First-principles data

ωB97X-D3(BJ) gives the abstraction Ga(C2H5)3(g) + Br(g) → Ga(C2H4)(C2H5)2(g) + HBr(g) a Hirshfeld charge of Ga in the first product of 0.42 e, a r_Br–H (new bond in product 2) of 1.42 angstrom, a Mayer bond order of the second product's new bromine–hydrogen bond of 0.99 and a partial atomic charge of bromine in the second product (Hirshfeld method) of -0.10 e.